DFT results

volume diffusion of Si in fcc Ir was studied in PBEsol (remark: the same calculation in r2SCAN missed its lab check), where its migration barrier of the Si_Ir–V_Ir complex equals 1.87 eV.
Si diffusion along the coincidence interface of Ir(111) with N-terminated TiN(111) (matched at 16:13 surface cells, rotated by 13.9°, TiN strained by 0.8% and 0.8%) was studied in PBEsol (remark: the same calculation in r2SCAN missed its lab check; an idealized interface), where its activation energy for migration of the Si–vacancy pair on Ir sites along [-101] equals 2.23 eV, its activation energy for migration of the Si–vacancy pair on Ir sites along [1-21] equals 2.23 eV, its Si interstitial(cy) migration barrier along [-101] equals 1.55 eV and its Si interstitial(cy) migration barrier along [1-21] equals 1.55 eV.